Formula, Symmetry, System, Theory, Remark, Result
Cd3In2GeO8, Cm, -, DFT (PBEsol), doubtful: the gap is so narrow that the bands may be inverted, electron band mass 0.14 m_0
FeTaS4, Cmmm, "+1% biaxial strain in the (001) plane, other dimensions held", SevenNet-l3i5 (machine-learned potential), -, ΔE vs. the undeformed cell 2.455 meV/atom; avg. in-plane stress (+ = tension) 2.120 GPa